Simulation summary

hydroxylated monoclinic HfO2(-111), with 2.3 terminal OH, 2.3 bridging OH and 2.3 H2O per nm², reaction O-H* + SiMe3(NMe2) → O-SiMe3* + HNMe2 (first ligand exchange), calculated in a cell of 1.31 square nanometers by HSE06-D3(BJ)//r2SCAN+rVV10 (remark: not checked against measurements) => reactant adsorption energy (negative if bound) -0.92 eV, E(separated products) − E(separated reactants) -0.76 eV, reaction energy from separated reactants to separated products at the most favorable site found -1.02 eV
otherwise Br-terminated Si(001)-(2×1), reaction Ge2H6(g) → GeH3* + GeH3* (dissociative adsorption) at the two atoms of one dimer (bare Si and bare Si), cell cross-section 2.36 nm² parallel to the surface by RPBE//r2SCAN+rVV10 (remark: not checked against measurements) => adsorption energy before reaction (negative if bound) 0.10 eV, overall reaction energy, from the separated reactants to the product -1.16 eV
non-crystalline HfF$_4$, ligand transfer F* + Al(CH3)3 → CH3* + AlF(CH3)2, which hands CH3 to a top Hf atom (originally bonded to 6 F), simulation cell with a 1.39 nm² cross-section parallel to the surface by r2SCAN+rVV10 (remark: not checked against measurements; one site of one small amorphous model) => adsorption energy before reaction (negative if bound) -1.49 eV, E$_{rxn}$, isolated reactants to isolated products 0.22 eV, energy of reaction from the isolated reactants to the adsorbed products, without desorption -1.63 eV, E$_{des}$(product) 1.85 eV
otherwise H-covered Si(001)-(2×1) with SB steps (rebonded), reaction SiH2Cl2(g) → SiH2Cl* + Cl* (dissociative adsorption; SiH2Cl goes to the Ge atom and Cl to the Si atom) at two neighbouring rebonded atoms at a step's foot (bare Si and bare Ge), cell cross-section 4.73 nm² parallel to the surface by r2SCAN+rVV10 (remark: not checked against measurements) => adsorption energy before reaction (negative if bound) -0.44 eV, overall reaction energy, from the separated reactants to the product -2.34 eV
a-SiO$_2$ surface at a coverage of 4.1 Si-CH$_3$ nm⁻², etch step (*O)3Si(CH3) + H2O(g) → (*O)3Si(OH) + CH4(g) (H2O replacing CH3), at the Si atom initially coordinated to three O at 1.62, 1.64 and 1.67 Å and one C at 1.85 Å, breaking the 1.85 Å bond, 1.45 nm² supercell by HSE06-D3(BJ)//r2SCAN+rVV10 (remark: not checked against measurements; one patch of a glass that a learned potential made; one site of one small amorphous model) => reactant adsorption energy (negative if bound) -0.35 eV
otherwise H-passivated Ge(110) surface, reaction PH3(g) → PH2* + H* (dissociative adsorption) at two bonded surface atoms (bare Ge and bare Ge), cell cross-section 1.36 nm² parallel to the surface by rev-vdW-DF2//r2SCAN+rVV10 (remark: not checked against measurements) => adsorption energy before reaction (negative if bound) -0.68 eV, overall reaction energy, from the separated reactants to the product -1.23 eV
otherwise H-saturated 4H-SiC(0001), reaction C2H4(g) → C2H4* (addition to dangling bonds; one C atom bonds to the bare site) at a bare Si atom, H on an adjacent Si, 0.98 nm² surface cell by RPBE//r2SCAN+rVV10 (remark: not checked against measurements) => adsorption energy before reaction (negative if bound) 0.12 eV, overall reaction energy, from the separated reactants to the product -0.20 eV
amorphous InGaZnO$_4$ surface with 6.9 OH groups per square nanometer, reaction O-H* + SiCl4 → O-SiCl3* + HCl (first ligand exchange), calculated in a cell of 1.16 square nanometers by rev-vdW-DF2//r2SCAN+rVV10 (remark: not checked against measurements; one patch of a glass that a learned potential made) => reactant adsorption energy (negative if bound) -0.91 eV, E(separated products) − E(separated reactants) -0.82 eV, E(adsorbed products before desorption) − E(separated reactants) -1.10 eV, ΔE$_{des}$ (gaseous product) 0.28 eV
ScF$_3$(100), fivefold site, ligand transfer F* + AlCl(CH3)2 → CH3* + AlFCl(CH3), which hands CH3 to a top Sc atom (originally bonded to 5 F), simulation cell with a 1.62 nm² cross-section parallel to the surface by rev-vdW-DF2//r2SCAN+rVV10 (remark: not checked against measurements) => adsorption energy before reaction (negative if bound) -1.93 eV, energy of reaction from the isolated reactants to the adsorbed products, without desorption -1.29 eV, reaction energy ΔE = E(separated products) − E(separated reactants), lowest-energy surface structure found 1.01 eV
clean Rh(111), reaction MoCl5 → MoCl4* + Cl* (dissociative adsorption), cell cross-section 0.99 nm² parallel to the surface by RPBE//r2SCAN+rVV10 (remark: not checked against measurements; its electronic state is in doubt; r2SCAN+rVV10's magnetism here may be an artefact) => adsorption energy before reaction (negative if bound) -2.07 eV, overall reaction energy, from the separated reactants to the product -2.25 eV, reaction energy at the most stable site found, from separated reactants to product -2.07 eV
clean Mo(110), reaction AlHMe2 → AlMe2* + H* (dissociative adsorption), cell cross-section 1.12 nm² parallel to the surface by r2SCAN+rVV10 (remark: not checked against measurements) => adsorption energy before reaction (negative if bound) -2.87 eV, overall reaction energy, from the separated reactants to the product -2.92 eV
(100) face of MgO with no preadsorbed species, etch step NF3(g) → F (on 1 Mg) + NF2 (on 3 Mg and 1 O) (NF3 breaking its N-F bond), computational cell spanning 1.41 nm² in the surface plane by HSE06-D3(BJ)//r2SCAN+rVV10 (remark: not checked against measurements) => reactant adsorption energy (negative if bound) -0.29 eV, energy of the product state with respect to the non-interacting reactants -0.61 eV